compound; space group; theory; density [g/cm³]; energy above competing phases [meV/atom]; cohesive energy [eV/atom]; states at Fermi level [per eV per atom]
tetragonal Ni4Bi2S; P4/mmm, No. 123; r2SCAN+rVV10; 8.65; 151; 4.00; 0.63